Simulation summary

Task: estimate the transition-state theory on rev-vdW-DF2//r²SCAN+rVV10 result for the reaction O-H* + RuCpEt(CO)2 → O-Ru(C5H5)(CO)2* + C2H6 (first ligand exchange) on alpha-cristobalite SiO2 (101) surface, single silanol coverage 4.9 /nm² (1.63 nm² cell) (remark: r2SCAN+rVV10 missed its lab check on barriers).
Answer: log10 of the rate constant in s⁻¹ from the adsorbed state at 100 °C -2.1, log10 of the rate constant in s⁻¹ from the adsorbed state at 200 °C 1.1, log10 of the rate constant in s⁻¹ from the adsorbed state at 300 °C 3.1 and log10 of the rate constant in s⁻¹ from the adsorbed state at 400 °C 4.5

Task: estimate the transition-state theory on HSE06-D3(BJ)//r²SCAN+rVV10 with a ωB97M-V cluster correction result for the reaction SiH2Cl2(g) → SiH2Cl* + Cl* (dissociative adsorption) at the two atoms of one dimer (bare Si and bare Si) on 2×1-reconstructed Si(001), otherwise H-terminated (2.36 nm² cell) (remark: r2SCAN+rVV10 missed its lab check on barriers).
Answer: log10 of the rate constant in s⁻¹ from the adsorbed state at 800 °C 11.4 and log10 of the rate constant in s⁻¹ from the adsorbed state at 1000 °C 11.4

Task: estimate the transition-state theory on RPBE//r²SCAN+rVV10 result for the etch step *MoO2F + *F → MoO2F2(g) (the Mo is an adatom, and takes F from the terrace) on Mo(110) with its terrace covered by 3.6 F per nm² (1.12 nm² cell) (remark: not checked against measurements; the products lie above the transition state).
Answer: log10 of the first-order rate constant for the step from the initial state, in s⁻¹, at 25 °C 4.5, log10 of the first-order rate constant for the step from the initial state, in s⁻¹, at 250 °C 8.1 and log10 of the first-order rate constant for the step from the initial state, in s⁻¹, at 600 °C 10.0

Task: estimate the transition-state theory on r²SCAN+rVV10 result for the reaction N-SiH2Cl* + NH2 → N-SiHCl* + NH3 (hydrogen abstraction by a radical; following N-H* + SiH2Cl2 → N-SiH2Cl* + HCl; the grafted Si is bonded to one NH of the surface) on β-Si3N4(0001) with respective NH2 and NH surface densities of 6.0 and 6.0 nm⁻² (1.50 nm² cell) (remark: not checked against measurements).
Answer: log10 of the rate constant (s⁻¹) for reaction from the adsorbed state at 300 °C 11.4 and log10 of the rate constant (s⁻¹) for reaction from the adsorbed state at 400 °C 11.4

Q: What does transition-state theory on rev-vdW-DF2//r²SCAN+rVV10 give for the reaction CH3* + H* → CH4(g) (recombinative desorption) at an atom of a step's edge and the lower terrace's nearest (C-CH3 and Si-H) on bilayer-stepped 4H-SiC(0001), otherwise H-saturated (2.62 nm² cell) (remark: r2SCAN+rVV10 missed its lab check on barriers; a state with two lone dangling bonds may have a lower, spin-polarized form)?
A: The base-10 logarithm of the barrier-crossing rate constant in s⁻¹ at 1100 °C is 4.1, the base-10 logarithm of the barrier-crossing rate constant in s⁻¹ at 1350 °C is 5.9 and the base-10 logarithm of the barrier-crossing rate constant in s⁻¹ at 1600 °C is 7.3.

Q: What does transition-state theory on ωB97M-V//r²SCAN+rVV10 give for the etch step *Hf + *OH + HF(g) → *Hf-F + H2O(g) (HF turning OH into H2O) on amorphous HfO2 surface with an OH density of 6.7 nm⁻² (1.19 nm² cell) (remark: not checked against measurements; one patch of a glass that a learned potential made; other bonds change too; the products lie above the transition state)?
A: The log10 of the first-order rate constant in s⁻¹ for barrier crossing from an intermediate at 25 °C is 8.1, the log10 of the first-order rate constant in s⁻¹ for barrier crossing from an intermediate at 250 °C is 10.3 and the log10 of the first-order rate constant in s⁻¹ for barrier crossing from an intermediate at 600 °C is 11.4.

Task: estimate the transition-state theory on rev-vdW-DF2//r²SCAN+rVV10 result for the reaction O-H* + ZnEt2 → O-ZnEt* + C2H6 (first ligand exchange) on (0001)-oriented α-Al2O3 with a hydroxylated surface, 15.3 bridge-bonded OH per nm² (1.37 nm² cell) (remark: r2SCAN+rVV10 missed its lab check on barriers).
Answer: log10 of the rate constant in s⁻¹ from the adsorbed state at 100 °C 4.8, log10 of the rate constant in s⁻¹ from the adsorbed state at 200 °C 6.5, log10 of the rate constant in s⁻¹ from the adsorbed state at 300 °C 7.6 and log10 of the rate constant in s⁻¹ from the adsorbed state at 400 °C 8.3

Q: What does transition-state theory on RPBE//r²SCAN+rVV10 give for the reaction O-H* + O-WF5* → (O)2WF4* + HF (later ligand exchange; following O-H* + WF6 → O-WF5* + HF; the grafted W is bonded to one O and one OH of the surface) on amorphous InGaZnO4 surface with an OH density of 6.9 nm⁻² (1.16 nm² cell) (remark: r2SCAN+rVV10 missed its lab check on barriers; one patch of a glass that a learned potential made)?
A: The base-10 logarithm of the barrier-crossing rate constant in s⁻¹ at 100 °C is 4.9, the base-10 logarithm of the barrier-crossing rate constant in s⁻¹ at 200 °C is 6.6, the base-10 logarithm of the barrier-crossing rate constant in s⁻¹ at 300 °C is 7.7 and the base-10 logarithm of the barrier-crossing rate constant in s⁻¹ at 400 °C is 8.5.